| formula | system | method | remark | result |
|---|---|---|---|---|
| amorphous GeS2 | reaction Ge-S + H2S → Ge-SH + H-S of one molecule with one Ge-S bond, at one 2.21 Å bond picked as typical, with the attacked Ge bonded to 4 S, and the leaving S to 2 Ge at an angle of 98° to the bond | rev-vdW-DF2 on r2SCAN+rVV10 geometries | not checked against measurements; a learned potential made the glass | E(pre-reaction complex) − E(empty glass) − E(free molecule) 0.30 eV |
| clean Pd(100) | recoil ejection of Pd from the surface, topmost Pd, 8-fold coordinated to Pd atoms of the surface, recoiling along the outward normal with an initial 5.426 eV, lateral cell area 1.21 nm², 0 K, single MD trajectory | r2SCAN molecular dynamics | - | Pd rise (t = 172.54 fs) 3.55 Å; Pd rise (t = 220.54 fs) 4.04 Å |